Within PET-MAD-S 1.6 (machine-learned potential), CsTaCl3 in P63/mmc is found to have a formation enthalpy of -1.44 eV atom⁻¹.